Compound  System  Functional  Remark  QCC C_Q for In-115 [MHz]  Electric-field-gradient (EFG) asymmetry η
amorphous InGaZnO4 (cooled at 3 K/ps)  In atom (neighbours O at 2.13, 2.16, 2.16, 2.17, 2.25 and 2.27 Å; nearest metal Zn at 3.00 Å; 2.47 Å from the defect) at interstitial H (charge +1; as a hydroxyl; nearest metals Zn at 2.3 Å, Ga at 2.4 Å, In at 2.5 Å, In at 2.8 Å and Zn at 3.0 Å)  r²SCAN  such values missed their lab check, which had only other elements; a learned potential made the glass; includes a lasting rearrangement of the glass  -139  0.52